Simulation summary

According to rev-vdW-DF2, the band of the bend of GeH bonded to two Ge (mixed with the bend of H bonded to two Ge; the lower in wavenumber of 2 such; one mode per cell) at the reacting site after the step H* + H* → H2(g) (with both atoms from the first of two neighbouring top atoms that aren't dimerised (GeH-H and GeH-H); each site atom also has an outer H) on H-terminated Ge(001)-(2×1) (A_cell = 2.6 nm²) (remark: the product may have lower forms) has a vibrational frequency in the harmonic approximation of 335 1/cm.

At the optB88-vdW//PBE0-D3(BJ) level, the gas-phase reaction Ti(CH3)2Cp2 → Ti(CH3)Cp2 + CH3 shows a reaction enthalpy at 298 K of 195.6 kJ/mol.

At the vdW-DF2 level, SiH2Cl2 adsorbed on bare W(110) (coverage 0.88 per nm², reacted: split into SiH2 (on W) and 2 × Cl (on W), 2 Si-Cl bonds opened) (remark: the same calculation in r2SCAN+rVV10 missed its lab check; other products may be lower) shows a reactive chemisorption energy, gas-phase reference (negative = exothermic) of -2.79 eV.

According to B2GP-PLYP-D3(BJ)//ωB97X-D3(BJ), the gas-phase dissociative ionization e⁻ + V(NEtMe) → V + NEtMe⁺ (rearranged) + 2 e⁻ (remark: not checked against measurements; a ground state's spin is unsure) has a 0 K thermochemical threshold energy of 7.95 eV.

According to r2SCAN meta-GGA, Co_i in m-HfO2 (total magnetization (μB): 2 for q = +3, 1 for q = +2) (remark: such energies were too low in their lab check) has a classical (Franck-Condon) emission energy for radiative electron capture at charge +3 of 3.23 eV.

At the r2SCAN on r2SCAN+rVV10 geometries level, a C atom (in C4H10Ga; bonded to 2 H, C and Ga; one of 2 alike) of the adsorbed product of the step O-H* + GaEt3 → O-GaEt2* + C2H6 on low-cristobalite SiO2 (101) facet terminated by single silanols at 4.9/nm² (adsorbate coverage of 0.61 per nm²) (remark: the product may have lower forms) shows a Bader atomic charge q(C) in the electronic ground state of -0.28 e, a C Bader charge (core-hole state, incl. hole charge) of -1.15 e, a Bader electron gain ΔN of the adsorbate in response to core ionization (overestimates the transferred charge) of 0.11 and a range of initial-state C 1s core-level shifts among like atoms (max − min) of 0.11 eV.

At the optB88-vdW//r2SCAN+rVV10 level, the reaction CoCp(CO)2 → Co(C5H5)(CO)* + CO* (CoCp(CO)2 = dicarbonyl(cyclopentadienyl)cobalt) at a full inhibitor layer of acetylacetone (enol) (bound by Hacac → C5H7O2* + ½ H2; 2.5 per nm²), less one molecule per cell, on bare Ru(0001) (1.57 nm² cell) (remark: not checked against measurements; from a constrained structure, not a true saddle) shows an energy of the transition state with respect to the separated reactants of -2.11 eV.

At the rev-vdW-DF2//r2SCAN+rVV10 level, the etch step F2(g) → F (on a further Si) + F (on a further Si and its neighbour Si), with the surface's Si-Si parted (the first reaction of F2 near the C-Si dimer bond of (*Si)2(*SiF)CF; C in place of the reacting Si atom) on Si(100)-(2×1), with one F on each dimer atom (1.18 nm² cell) (remark: not checked against measurements) shows an energy of adsorption before reaction (negative = favourable) of -0.17 eV and an energy change on forming the product from the separated reactants of -5.81 eV.

At the r2SCAN meta-GGA level, one O atom captured by the Cu monovacancy in tetragonal CuAl2 (space group I4/mcm, No. 140) (O in 4-fold Al coordination) (remark: rough, from a coarse k-mesh) shows a defect relaxation volume of -0.8 Å3.

At the RPBE level, F_i diffusion in body-centered cubic Ta (path: the lowest for long-range travel) (remark: the same calculation in PBEsol missed its lab check) shows a lowest principal value of the elastic dipole difference, saddle point minus orientation-averaged ground state (positive = expansive) of 0.4 eV, an intermediate principal component of the activation elastic dipole, saddle point minus orientation-averaged ground state (positive if it expands the crystal) of 2.4 eV and a largest principal value of the saddle-point elastic dipole tensor relative to the orientationally averaged ground-state dipole tensor (positive for lattice expansion) of 2.4 eV.

At the transition-state theory on optB88-vdW//r2SCAN+rVV10 level, MoOCl4 adsorbed on a full inhibitor layer of acetylacetone (enol) (bound by Hacac + OH* → C5H7O2* + H2O; 3.6 per nm²) on amorphous Al2O3 surface with an OH density of 7.2 nm⁻² (slab cell with a surface area of 1.11 nm²) (remark: not checked against measurements; one patch of a glass that a learned potential made; the adsorbed precursor is ionized, so this holds only at about one per cell; the slab has a lower form; with estimated vibrations) shows an Arrhenius Ea for molecular desorption at 400 °C of 0.91 eV, a log10 of the rate constant for non-dissociative desorption in s⁻¹ at 250 °C of 7.8, a log10 of the rate constant for non-dissociative desorption in s⁻¹ at 400 °C of 9.8 and a log10 of the rate constant for non-dissociative desorption in s⁻¹ at 550 °C of 11.0.

At the RPBE on r2SCAN geometries level, boron in place of an tungsten atom in amorphous W2N (site average) (remark: not checked against measurements; a learned potential made the glass) shows an E_sub with μ_B and μ_W set to the bulk elements of 0.28 eV.

At the ωB97M-V/SMD//B3LYP-D4 with no outer waters level, [SbCl6]⁻ dissolved in water (octahedral coordination, spin singlet) shows a HOMO eigenvalue of -10.610 eV, an E(LUMO) (may correspond to a diffuse state) of -2.307 eV, a Gibbs energy of solvation in a continuum solvent of -162.6 kJ/mol and an electric dipole moment μ (centre-of-mass origin) of 0.01 D.

According to rev-vdW-DF2, CH4 on the (111) surface of nickel (remark: this method missed its lab check) has a chemisorption or physisorption energy (negative if bound) of -0.13 eV.

According to r2SCAN + a Boltzmann size-effect model, δ-HfN (J ⟂ [1-10] within the (110) surface plane, single crystal, Fuchs-Sondheimer-type diffuse surfaces with p = 0) (remark: not checked against measurements; its bulk resistivity comes from a calculation that missed its lab check) has a resistivity of a 5 nm wide square wire at 295 K of 25.7 μΩ cm, a resistivity of a 10 nm wide square wire at 295 K of 20.4 μΩ cm and a resistivity of a 20 nm wide square wire at 295 K of 17.8 μΩ cm.

According to PBEsol on r2SCAN geometries, slip by 1/2[1-11] on (110) in CoAl (space group Pm-3m) (under 3% compressive strain along the plane's normal, counting the work against that constant stress) (remark: not checked against measurements) has an unstable stacking-fault energy, relaxed only along the normal of 1711 mJ/m² and a generalized stacking fault energy (GSFE) at the end of the slip path, relaxed only normal to the fault plane of 1599 mJ/m².